Computed values

- reaction cod* → cyclo[CH2CH2CHCHCH2CHCHCH]* + H* on Rh(211), cod: 1,5-cyclooctadiene: harmonic transition-state theory on optB88-vdW//rev-vdW-DF2 (remark: the same calculation in rev-vdW-DF2 missed its lab check on barriers) 200 °C forward rate constant, log10(k/s⁻¹) 9.2, 300 °C forward rate constant, log10(k/s⁻¹) 9.8, 400 °C forward rate constant, log10(k/s⁻¹) 10.2, log10 of the reverse rate constant in s⁻¹ at 300 °C, per site at unit coverages 5.8, log10 of the reaction probability per gas-surface collision at 300 °C 0.0